Simulation summary

At the PBEsol on HSE06 geometries level, the point defect Cr_Ga in wurtzite gallium(III) nitride (charge -1, spin 2, about C3v symmetry, nucleus: Ga with 4 N at 1.92 to 1.97 Å, 3.17 Å from the atom with the most spin, mean of 3 alike) (remark: the isotropic part lacks core polarization) shows an isotropic ⁶⁹Ga hyperfine coupling a of 29.4 MHz and an axial ⁶⁹Ga hyperfine coupling b (A∥ = a + 2b) of 0.86 MHz.